Relaxed structures from a DFT study of Ge on In's site at the In core of the 90° Shockley partial in InP (F-43m)

They can include metastable forms and reference structures, such as a clean host or a free molecule. Learned potentials proposed many of the starting structures, and made any amorphous part.

The defect in the dipole's cell (GeIn287P288, charge +1), relaxed in r2SCAN:
576
Lattice="20.4103 -20.5032 0.021 22.9027 20.5032 -0.0398 0 0 16.707" pbc="T T T"
In 23.642 -16.659 0.021
P 11.416 -10.666 0.021
In 28.286 -9.845 0.004
P 21.138 -7.263 0.001
P 28.309 -7.288 0.008
In 8.951 -6.363 0.015
In 23.546 -6.399 -0.001
In 30.703 -6.437 0.024
P 30.782 -3.871 0.01
P 37.692 -3.929 -0.002
P 8.851 -3.803 0.015
P 23.696 -3.839 -0.005
In 3.962 -2.979 0.005
In 18.93 -2.987 -0.003
In 1.105 0.427 0.002
In 8.179 0.393 0.027
P 36.88 2.937 -0.008
P 22.065 2.988 -0.012
P 14.962 3.144 0.006
In 17.358 3.91 0.005
In 24.484 3.863 -0.015
P 17.441 6.449 0.004
P 24.598 6.418 -0.007
P 31.883 6.361 0.038
In 19.836 7.285 -0.004
In 27.019 7.266 -0.001
In 34.306 7.253 -0.008
P 12.651 9.795 -0.017
P 19.841 9.834 0.004
P 27.053 9.827 -0.007
In 15.046 10.63 0.029
In 22.238 10.694 -0.009
In 29.472 10.686 0.007
P 22.183 13.251 -0.015
P 29.441 13.25 -0.016
In 17.393 14.027 -0.005
In 24.587 14.105 -0.022
In 19.638 17.494 -0.033
P 3.531 -0.439 0.064
In 31.866 3.782 0.112
P 15.006 13.176 0.087
In 14.531 0.638 0.227
In 33.184 -3.09 0.289
P 33.931 -0.618 0.902
In 12.036 0.615 1.531
P 36.004 -0.631 1.742
P 12.753 -3.717 1.929
In 12.672 -6.299 2.029
P 30.05 -0.501 2.006
In 25.387 0.443 1.99
In 40.843 0.447 2.038
In 6.8 3.915 2.019
In 9.064 7.239 2.022
In 23.222 17.51 2.048
P 22.837 20.056 2.044
P 17.629 -17.507 2.088
In 20.04 -16.647 2.093
P 19.912 -14.094 2.091
P 27.076 -14.054 2.064
In 15.03 -13.265 2.096
In 22.315 -13.238 2.087
P 15.036 -10.685 2.092
P 22.284 -10.683 2.086
P 29.461 -10.722 2.095
In 31.86 -9.906 2.086
In 10.214 -9.762 2.115
In 17.463 -9.824 2.093
In 24.68 -9.819 2.086
P 31.844 -7.371 2.095
P 17.517 -7.256 2.098
P 24.72 -7.267 2.086
P 10.231 -7.174 2.101
In 19.944 -6.405 2.091
In 27.122 -6.429 2.085
P 27.228 -3.871 2.076
P 5.224 -3.811 2.105
P 20.1 -3.844 2.096
In 36.513 -3.144 2.102
In 22.524 -2.968 2.079
In 29.623 -3.042 2.094
In 7.646 -2.913 2.144
In 15.281 -2.934 2.058
P 15.896 -0.441 2.116
P 22.945 -0.428 2.057
In 4.772 0.429 2.131
In 18.276 0.424 2.105
P 4.442 2.983 2.092
P 18.499 2.982 2.081
P 25.705 2.991 2.062
In 35.545 3.722 2.079
In 28.161 3.824 2.072
In 20.896 3.854 2.082
In 13.771 3.963 2.095
P 35.507 6.32 2.068
P 21.005 6.41 2.085
P 28.242 6.392 2.081
P 13.845 6.486 2.077
In 30.676 7.241 2.131
In 16.257 7.27 2.094
In 23.407 7.28 2.084
P 16.243 9.811 2.116
P 23.437 9.839 2.082
P 30.705 9.823 2.095
In 18.637 10.664 2.094
In 25.848 10.699 2.081
P 18.583 13.214 2.094
P 25.813 13.261 2.071
In 20.97 14.085 2.076
In 28.229 14.129 2.075
P 20.835 16.641 2.057
In 34.224 -6.544 2.222
P 7.229 -0.365 2.249
P 33.033 2.884 2.25
P 11.353 3.108 2.15
P 34.164 -4.006 2.41
In 32.352 0.415 2.651
P 12.337 -0.432 3.882
In 28.829 0.427 4.038
In 37.082 0.427 3.991
In 11.641 -2.901 4.09
P 26.445 -0.443 4.129
P 39.56 -0.441 4.055
In 1.127 0.431 4.149
P 14.929 2.963 4.126
P 36.851 2.971 4.148
P 8.044 3.175 4.13
In 39.291 3.84 4.129
Ge 10.262 3.953 4.101
P 10.258 6.317 4.116
P 24.436 16.648 4.14
In 19.633 17.522 4.133
P 21.237 -17.519 4.178
In 23.632 -16.655 4.181
P 16.276 -14.104 4.179
P 23.502 -14.104 4.177
In 18.696 -13.246 4.178
In 25.889 -13.242 4.168
P 11.42 -10.677 4.194
P 18.676 -10.686 4.177
P 25.851 -10.696 4.173
In 28.249 -9.881 4.168
In 13.834 -9.767 4.172
In 21.088 -9.83 4.176
P 21.139 -7.272 4.175
P 28.251 -7.341 4.174
P 13.861 -7.181 4.151
In 30.661 -6.596 4.187
In 16.313 -6.366 4.182
In 23.543 -6.403 4.172
In 9.029 -6.24 4.193
P 30.641 -4.074 4.166
P 37.698 -3.912 4.204
P 16.434 -3.801 4.189
P 23.686 -3.847 4.167
P 9.066 -3.629 4.198
In 3.936 -2.991 4.183
In 18.902 -2.968 4.179
In 26.092 -2.99 4.162
P 3.531 -0.448 4.172
P 19.358 -0.435 4.232
In 14.734 0.388 4.208
In 21.791 0.436 4.175
P 29.355 2.947 4.183
P 22.081 2.988 4.165
In 17.321 3.833 4.165
In 24.502 3.856 4.154
P 17.411 6.39 4.181
P 24.616 6.418 4.165
P 31.879 6.353 4.243
In 34.309 7.238 4.163
In 12.657 7.25 4.168
In 19.809 7.251 4.173
In 27.035 7.281 4.166
P 12.618 9.789 4.175
P 19.828 9.806 4.177
P 27.08 9.851 4.164
In 15.035 10.593 4.211
In 22.225 10.677 4.17
In 29.501 10.734 4.174
P 22.174 13.234 4.163
P 29.508 13.317 4.158
In 17.385 14.034 4.188
In 24.577 14.093 4.157
In 8.387 0.59 4.346
In 31.849 3.773 4.332
P 15.016 13.135 4.264
In 32.926 -3.127 4.489
P 32.252 -0.638 5.128
In 10.844 0.596 5.631
P 30.173 -0.635 5.949
P 11.34 3.118 6.026
P 36.12 -0.504 6.136
In 40.815 0.432 6.145
P 29.461 -10.72 6.241
In 29.583 -3.129 6.239
In 25.358 0.458 6.246
P 4.43 2.985 6.23
In 13.798 3.88 6.187
In 28.127 3.855 6.245
P 13.838 6.423 6.246
In 9.063 7.236 6.225
P 25.806 13.246 6.242
In 20.971 14.093 6.247
In 28.22 14.111 6.24
P 20.831 16.652 6.224
In 23.22 17.522 6.225
P 22.847 20.072 6.193
P 17.606 -17.517 6.26
In 20.024 -16.661 6.265
P 19.902 -14.104 6.269
P 27.076 -14.065 6.267
In 15.072 -13.221 6.268
In 22.307 -13.248 6.268
P 15.052 -10.654 6.257
P 22.275 -10.691 6.267
In 31.854 -9.884 6.29
In 10.217 -9.765 6.281
In 17.479 -9.813 6.264
In 24.671 -9.828 6.259
P 17.53 -7.253 6.258
P 24.706 -7.276 6.263
P 31.843 -7.346 6.297
P 10.231 -7.176 6.278
In 27.109 -6.457 6.265
In 19.954 -6.404 6.263
In 12.672 -6.304 6.265
P 27.191 -3.904 6.262
P 5.206 -3.835 6.261
P 20.106 -3.848 6.257
P 12.746 -3.717 6.268
In 36.504 -3.052 6.275
In 22.529 -2.977 6.259
In 7.614 -2.906 6.255
In 15.255 -2.92 6.303
P 7.005 -0.404 6.283
P 22.951 -0.438 6.262
In 4.625 0.423 6.288
In 18.13 0.428 6.313
P 18.48 2.974 6.258
P 25.687 3.002 6.255
In 20.889 3.84 6.252
In 35.638 3.846 6.278
In 6.8 3.9 6.255
P 21 6.4 6.259
P 28.232 6.415 6.262
P 35.556 6.406 6.254
In 16.241 7.25 6.271
In 23.405 7.267 6.252
In 30.663 7.268 6.307
P 16.239 9.795 6.297
P 23.435 9.828 6.255
P 30.701 9.842 6.27
In 18.635 10.648 6.264
In 25.847 10.685 6.252
P 18.591 13.198 6.265
In 34.235 -6.534 6.367
P 15.669 -0.383 6.429
P 33.218 2.94 6.431
P 34.189 -3.991 6.485
In 33.842 0.464 6.822
P 10.582 -0.402 8.008
In 11.275 -2.888 8.246
In 29.127 0.434 8.192
In 37.358 0.404 8.168
P 21.242 -17.519 8.346
In 23.644 -16.66 8.343
In 25.891 -13.2 8.35
P 25.875 -10.655 8.345
In 28.285 -9.843 8.334
P 28.308 -7.286 8.347
P 13.894 -7.227 8.331
In 26.102 -2.965 8.343
P 39.744 -0.454 8.279
P 26.641 -0.436 8.262
In 21.769 0.44 8.333
P 36.88 2.937 8.345
P 7.933 2.979 8.325
P 22.067 2.989 8.346
P 29.389 2.976 8.312
P 14.954 3.104 8.308
In 10.271 3.915 8.253
In 17.345 3.896 8.335
In 24.486 3.864 8.342
In 39.295 3.854 8.323
P 10.263 6.45 8.306
P 24.599 6.419 8.348
In 12.665 7.26 8.336
In 19.832 7.28 8.349
In 34.306 7.254 8.346
P 12.651 9.796 8.341
P 27.055 9.83 8.347
In 22.236 10.693 8.343
P 22.183 13.251 8.337
P 29.444 13.255 8.338
In 17.393 14.027 8.349
In 24.588 14.105 8.331
P 24.455 16.662 8.313
In 19.638 17.494 8.321
P 16.28 -14.09 8.361
P 23.514 -14.102 8.351
In 18.7 -13.236 8.36
P 11.417 -10.665 8.375
P 18.674 -10.675 8.359
In 13.843 -9.798 8.353
In 21.088 -9.821 8.357
P 21.137 -7.261 8.358
In 8.954 -6.354 8.367
In 16.336 -6.397 8.353
In 23.546 -6.398 8.354
In 30.703 -6.436 8.374
P 30.782 -3.871 8.361
P 37.692 -3.929 8.352
P 8.855 -3.792 8.361
P 16.486 -3.842 8.352
P 23.694 -3.838 8.351
In 3.963 -2.978 8.358
In 18.932 -2.988 8.354
P 19.366 -0.453 8.352
P 3.54 -0.437 8.413
In 1.111 0.427 8.351
In 8.185 0.402 8.378
P 17.437 6.439 8.358
P 31.883 6.361 8.392
In 27.02 7.268 8.353
P 19.84 9.831 8.355
In 15.047 10.63 8.387
In 29.474 10.69 8.36
P 15.006 13.176 8.441
In 31.866 3.782 8.467
In 33.184 -3.089 8.641
In 14.545 0.582 8.554
P 33.931 -0.617 9.255
In 12.058 0.594 9.825
P 36.004 -0.628 10.095
P 12.747 -3.705 10.277
In 25.386 0.441 10.348
P 11.42 3.043 10.338
P 17.635 -17.504 10.437
In 20.049 -16.648 10.438
P 19.916 -14.095 10.443
P 27.084 -14.06 10.418
In 22.321 -13.243 10.441
P 15.037 -10.684 10.448
P 22.289 -10.686 10.439
P 29.453 -10.682 10.429
In 31.861 -9.895 10.443
In 24.687 -9.822 10.439
P 31.846 -7.359 10.446
P 24.723 -7.269 10.438
In 19.944 -6.404 10.449
In 27.125 -6.434 10.433
In 12.67 -6.289 10.382
P 27.23 -3.874 10.426
In 22.524 -2.968 10.436
In 29.624 -3.042 10.446
In 15.277 -2.926 10.415
P 30.051 -0.501 10.359
P 22.943 -0.428 10.417
In 40.849 0.45 10.389
P 4.397 2.976 10.42
P 18.482 2.985 10.427
P 25.703 2.989 10.419
In 35.547 3.723 10.433
In 28.159 3.824 10.427
In 6.754 3.9 10.39
In 13.782 3.946 10.397
In 20.882 3.854 10.432
P 35.508 6.32 10.422
P 21.002 6.41 10.438
P 28.242 6.392 10.435
P 13.845 6.477 10.437
In 9.063 7.283 10.391
In 16.251 7.268 10.448
In 23.404 7.279 10.437
P 23.436 9.838 10.434
P 30.705 9.824 10.448
In 18.64 10.664 10.446
In 25.847 10.698 10.434
P 18.586 13.216 10.447
P 25.812 13.26 10.424
In 20.973 14.087 10.428
In 28.227 14.128 10.429
P 20.838 16.643 10.41
In 23.225 17.512 10.4
P 22.844 20.059 10.395
In 15.031 -13.264 10.451
In 10.214 -9.758 10.467
In 17.464 -9.822 10.45
P 17.517 -7.254 10.457
P 10.23 -7.169 10.453
P 5.222 -3.814 10.457
P 20.098 -3.843 10.456
In 36.515 -3.14 10.455
In 7.645 -2.916 10.493
P 15.903 -0.437 10.48
In 4.787 0.429 10.482
In 18.277 0.427 10.464
In 30.675 7.241 10.485
P 16.248 9.811 10.469
In 34.227 -6.537 10.576
P 7.244 -0.374 10.599
P 33.035 2.884 10.604
P 34.166 -4 10.763
In 32.352 0.416 11.004
P 12.308 -0.412 12.217
In 37.086 0.429 12.345
In 11.637 -2.882 12.441
P 39.566 -0.435 12.408
In 28.83 0.425 12.392
P 21.232 -17.519 12.532
In 23.629 -16.661 12.534
P 16.279 -14.103 12.532
P 23.508 -14.108 12.53
In 18.701 -13.248 12.531
In 25.899 -13.248 12.524
P 11.42 -10.675 12.547
P 18.68 -10.688 12.531
P 25.856 -10.699 12.527
In 28.252 -9.872 12.523
In 13.833 -9.761 12.525
In 21.094 -9.833 12.529
P 21.144 -7.275 12.529
P 28.252 -7.334 12.528
P 13.858 -7.174 12.504
In 30.662 -6.592 12.541
In 16.309 -6.358 12.539
In 23.548 -6.405 12.525
In 9.028 -6.238 12.546
P 30.642 -4.07 12.52
P 23.689 -3.85 12.521
In 3.938 -2.991 12.536
In 18.895 -2.962 12.535
In 26.096 -2.997 12.516
P 3.54 -0.447 12.524
P 26.447 -0.448 12.484
In 1.135 0.433 12.501
In 21.783 0.437 12.534
P 29.356 2.946 12.537
P 14.91 2.975 12.473
P 22.068 2.989 12.518
P 36.857 2.973 12.501
P 7.883 3.1 12.492
In 17.301 3.833 12.516
In 39.3 3.84 12.482
In 10.27 3.934 12.469
In 24.492 3.854 12.508
P 17.409 6.391 12.533
P 24.613 6.417 12.518
P 10.264 6.475 12.472
In 34.309 7.24 12.516
In 12.657 7.298 12.52
In 19.805 7.251 12.526
In 27.032 7.279 12.519
P 12.645 9.833 12.527
P 19.829 9.806 12.53
P 27.078 9.849 12.517
In 22.225 10.677 12.524
In 29.5 10.732 12.527
P 22.175 13.235 12.516
P 29.507 13.315 12.511
In 17.397 14.047 12.541
In 24.577 14.093 12.51
P 24.437 16.649 12.494
In 19.639 17.528 12.486
P 37.704 -3.901 12.557
P 16.425 -3.792 12.551
P 9.062 -3.631 12.55
P 19.349 -0.429 12.598
In 14.707 0.401 12.554
P 31.879 6.353 12.596
In 15.055 10.62 12.564
P 15.028 13.157 12.618
In 8.361 0.581 12.736
In 31.85 3.774 12.686
In 32.927 -3.124 12.842
P 32.253 -0.636 13.481
In 10.84 0.588 14.026
P 30.174 -0.634 14.304
P 36.122 -0.501 14.489
In 40.819 0.434 14.499
P 22.851 20.074 14.545
P 17.611 -17.515 14.617
In 20.032 -16.661 14.625
P 19.905 -14.105 14.623
P 27.085 -14.066 14.624
In 22.312 -13.253 14.621
In 15.073 -13.22 14.62
P 15.053 -10.652 14.608
P 22.281 -10.695 14.621
P 29.454 -10.684 14.614
In 31.856 -9.874 14.639
In 10.216 -9.765 14.634
In 17.48 -9.813 14.615
In 24.677 -9.829 14.613
P 17.53 -7.253 14.609
P 24.71 -7.278 14.618
P 10.229 -7.176 14.632
In 27.114 -6.462 14.625
In 19.955 -6.404 14.614
In 12.668 -6.295 14.618
P 27.194 -3.908 14.618
P 5.199 -3.846 14.616
P 20.106 -3.848 14.608
P 12.733 -3.708 14.626
In 29.585 -3.129 14.594
In 22.53 -2.978 14.61
In 36.507 -3.048 14.629
In 7.609 -2.928 14.614
P 22.951 -0.439 14.616
In 4.62 0.423 14.648
In 25.358 0.456 14.599
P 4.386 2.981 14.61
P 11.427 3.039 14.562
P 18.46 2.981 14.617
P 25.684 3.001 14.605
In 20.874 3.84 14.606
In 35.64 3.846 14.631
In 6.754 3.89 14.599
In 13.813 3.87 14.573
In 28.125 3.854 14.597
P 13.839 6.423 14.587
P 20.997 6.4 14.612
P 28.231 6.414 14.615
P 35.557 6.407 14.606
In 9.065 7.277 14.564
In 16.236 7.253 14.621
In 23.402 7.265 14.605
P 16.244 9.799 14.649
P 23.432 9.825 14.609
P 30.7 9.841 14.623
In 18.639 10.651 14.618
In 25.844 10.681 14.605
P 18.594 13.202 14.619
P 25.801 13.241 14.596
In 20.974 14.095 14.601
In 28.215 14.103 14.593
P 20.834 16.654 14.578
In 23.222 17.523 14.579
P 31.846 -7.337 14.653
In 34.238 -6.528 14.721
In 15.238 -2.903 14.662
P 6.988 -0.438 14.663
In 18.1 0.434 14.671
In 30.662 7.267 14.66
P 34.191 -3.985 14.839
P 15.627 -0.36 14.794
P 33.22 2.941 14.784
In 33.843 0.465 15.176
P 10.582 -0.415 16.418
In 29.128 0.434 16.545
In 37.359 0.404 16.522
In 11.268 -2.898 16.621
P 39.745 -0.454 16.631
P 26.642 -0.437 16.614
P 10.264 6.445 16.647
P 21.241 -17.519 16.718
P 16.28 -14.09 16.713
P 23.513 -14.102 16.712
In 18.7 -13.237 16.712
In 25.889 -13.198 16.69
P 18.675 -10.676 16.71
P 25.875 -10.653 16.705
In 13.842 -9.798 16.704
In 21.089 -9.822 16.707
P 13.893 -7.226 16.68
In 16.334 -6.395 16.702
P 16.483 -3.84 16.698
In 26.103 -2.965 16.697
P 19.358 -0.452 16.698
In 21.764 0.44 16.682
P 7.931 2.972 16.665
P 29.389 2.976 16.664
In 10.271 3.908 16.658
In 39.295 3.854 16.677
In 12.665 7.258 16.671
P 24.454 16.662 16.668
